Computed values

With MACE-MPA-0 (machine-learned potential), we obtain for Ti5Ga [Cmmm] (remark: without LO-TO splitting) a top zone-centre optical mode of 198 cm^-1. Calculations on Tl3Na6SbAs2O12 [I222] with SevenNet-0 (machine-learned potential) (remark: without LO-TO splitting) yield a top zone-centre optical mode of 754 cm^-1. Calculations on Mg3La4Ag [P4/mmm] with PET-MAD-S 1.6 (machine-learned potential) (remark: without LO-TO splitting) yield a top zone-centre optical mode of 195 cm^-1. With MACE-MPA-0 (machine-learned potential), we obtain for Pb3ZnSe3Te [Pmm2] (remark: without LO-TO splitting) a top zone-centre optical mode of 159 cm^-1. Calculations on Ag2AlGaS4 [I-42m] with GGA-PBEsol (remark: without LO-TO splitting) yield a top zone-centre optical mode of 438 cm^-1. Calculations on C6Al2Cl10N2S4 [P-1] (at 1.5 GPa) with r2SCAN+D3(BJ) (remark: without LO-TO splitting) yield a top zone-centre optical mode of 1549 cm^-1. Calculations on Ru5Pt3 [C2/m] with SevenNet-0 (machine-learned potential) (remark: without LO-TO splitting) yield a top zone-centre optical mode of 230 cm^-1. With PET-MAD-S 1.6 (machine-learned potential), we obtain for CdYCu4 [F-43m] (remark: without LO-TO splitting) a top zone-centre optical mode of 262 cm^-1. Calculations on LaBiCu2O4 [P-3m1] with GGA-PBEsol (remark: without LO-TO splitting) yield a top zone-centre optical mode of 701 cm^-1. Calculations on C3H6Cl6Si3 [P-1] with rVV10 (remark: without LO-TO splitting) yield a top zone-centre optical mode of 3022 cm^-1. With SevenNet-0 (machine-learned potential), we obtain for ScPtPd2 [P4/mmm] (remark: without LO-TO splitting) a top zone-centre optical mode of 163 cm^-1. Calculations on HgIn4As4S [R3m] with MACE-MPA-0+D3(BJ) (machine-learned potential) (remark: without LO-TO splitting) yield a top zone-centre optical mode of 281 cm^-1.